Calculated properties

Crystal, Space group, System, Functional, Remark, Result
ZnTiN2, P3m1, -, PBEsol, -, net magnetic moment μ 0.00 μB/atom
NpB4, P4/mbm, -, r2SCAN, -, formation energy per atom -0.60 eV per atom
Se8S, C2, (100) surface, r2SCAN+rVV10, -, ionization potential 5.36 eV
NiO2, Pa-3, "double counting: following, bands: r2scan, kelvin: 600, wavelength: 633", "r2SCAN+DMFT at 600 K with no U on the anions, paramagnetic, at long wavelengths", -, static electronic refractive index (DFT+DMFT) 1.97
Br2NiPtS2, "R-3m, No. 166", -, r2SCAN+rVV10, without scattering by spins, "phononic thermal conductivity κ_ph parallel to the crystallographic a axis at 300 K from the BTE at the r2SCAN level 41.17 W/(m K); b-axis κ_l at T = 300 K obtained by solving the BTE with the r²SCAN functional 41.17 W/(m K); κ_L,c(300 K) from DFT (r2SCAN) + phonon BTE 0.82 W/(m K); Tr(κ_L)/3 of the isotopically pure material at 300 K (BTE, r2SCAN functional) 28.40 W/(m K); vdW-corrected r2SCAN phonon thermal conductivity κ_ph in the direction of best heat conduction at 300 K 41.2 W/(m K)"
Tm15H4O15F11, P3m1, -, HSE06, 4f levels left out, theoretical E_g^dir 5.22 eV; theoretical band gap including spin-orbit coupling 4.29 eV
Cu3O4V, "Pmn21, No. 31", temperature: 300, "Boltzmann equation in PET-MAD, on a structure that the potential relaxed and DFT didn't", -, MLIP-BTE average phonon linewidth normalized by frequency at 300 K 9.60 %
In2Al3BiSb4, R3m, -, HSE06+D3, -, formation energy per atom -0.10 eV per atom
MgS4Sb2, "Pnma, No. 62", -, r2SCAN+rVV10, -, theoretical VBM–CBM gap 1.57 eV
Co3Ni7, "C2/m, No. 12", -, r2SCAN, -, largest atom-resolved magnetic moment 2.05 μ_B; magnetisation μ_0M 1.19 T; absolute value of the spin polarization at E_F 70 %; energy by which FM order is favored over the best competing order 68 meV per magnetic atom
N3Sc2Ti, "P-3m1, No. 164", -, r2SCAN, -, net magnetic moment μ 0.00 μB/atom
Zn(OH)2·H2O, "P31c, No. 159", -, DD-r2SCANH with spin-orbit coupling, -, theoretical VBM–CBM gap 8.10 eV
As3GeHfTa, "Pmm2, No. 25", -, PBEsol, -, atomic volume 17.6 Å^3/atom
HfO2, Pbca, (101) surface, r2SCAN, -, specific surface energy 1.58 J/m^2
As2BiCs5Si, "P21/m, No. 11", -, r2SCAN, -, formation energy per atom -0.54 eV per atom
CaInLaO2, "I4mm, No. 107", -, r2SCAN, -, "transparency bandwidth above the lowest plasmon energy 0.17 eV; spectral width of the hyperbolic region 1.10 eV; metric chroma (C*) 47; L* 62; a* (+ red, − green) 42; CIE b* 19"
Hf12Li3MgN16, "C2/m, No. 12", -, r2SCAN, -, formation energy per atom -1.82 eV per atom
Mo4O13Tl2, "P31c, No. 159", -, r2SCAN+U, -, net magnetic moment μ 0.00 μB/atom
GeSi8C9, I-4m2, -, Slack's formula on r2SCAN's elastic constants, -, lattice thermal conductivity estimated with the Slack equation at 300 K 83.6 W/(m K)
CaTa2O4, Pbcm, -, HSE06, -, theoretical VBM–CBM gap 2.13 eV
Ra2Pd2Au, Cmmm, -, r2SCAN, -, theoretical VBM–CBM gap 0.00 eV
V5WSi2, P-4m2, -, r2SCAN, -, net magnetic moment μ 0.00 μB/atom
GaInMoO6, "P321, No. 150", -, "Meep, on r2SCAN with the gap of HSE06", -, extinction ratio of the wire grid at 248 nm 28.9 dB; 248 nm transmittance as a wire-grid polarizer 44 %
B4Hf2SnTi, "R-3m, No. 166", -, PBEsol, -, incompressibility 190 GPa
AlO6ScTe, "P42nm, No. 102", temperature: 300, Boltzmann equation in the hybrid HSE06, -, "Tr(κ_ph)/3 at 300 K at the HSE06 level 16.6 W/(m K); lattice contribution to the thermal conductivity at 300 K, minimized over direction (Boltzmann equation, HSE06 hybrid functional) 16.13 W/(m K); ratio of maximum to minimum directional lattice thermal conductivity at 300 K from the Boltzmann transport equation with HSE06 1.10; average fractional linewidth Γ/ω at T = 300 K from the HSE06 phonon BTE 1.06 %; off-diagonal share of the lattice thermal conductivity at 300 K in an HSE06 BTE calculation 2.62 %"
In3MgN3O (100) surface, "Pmc21, No. 26", -, r2SCAN+rVV10, -, specific surface energy 1.28 J/m^2
Bi6Cd, "R-3, No. 148", -, r2SCAN+rVV10, -, atomic volume 32.2 Å^3/atom
CdBe3Te4, P-4m2, -, r2SCAN with spin-orbit coupling, -, VBM spin splitting (r2SCAN) 0.000 meV; coefficient of the k-linear term in the valence-band-edge spin splitting calculated with r2SCAN 0.11 eV Å; Rashba-like share of the spin pattern at the top of the valence band (r2SCAN meta-GGA) 0.00 %; spin splitting at the bottom of the conduction band with the r2SCAN meta-GGA 0.000 meV; r2SCAN k-linear spin-splitting coefficient at the CBM 0.17 eV Å
Bi2SeS2, R3m, -, r2SCAN, -, shear modulus μ 15 GPa; Young's modulus (Y) 37 GPa
GaS4Sc2, "C2/m, No. 12", -, r2SCAN, -, atomic volume 22.6 Å^3/atom
Bi2Cl3O3Y, "P4/nmm, No. 129", "wavelength: 248, thickness: 2000, diameter: 80, bias: 5, gap: HSE06, bands: semilocal", AMSET (on r2SCAN's bands), -, electron mobility in the photodiode 22.8 cm² V⁻¹ s⁻¹; hole mobility in the photodiode 6.2 cm² V⁻¹ s⁻¹
ordered Sr0.4Ca0.6Si, "Cmcm, No. 63", -, r2SCAN, -, middle principal plasma frequency normalised by the highest 0.71; flat-surface solar absorptance 63 %; visible light transmittance of a film 10 nm thick 34 %; localized surface plasmon resonance quality factor −ε_1/ε_2 at 250 nm 0.33; reflectivity at 250 nm 46 %; polarization contrast in reflectance at 250 nm 13 points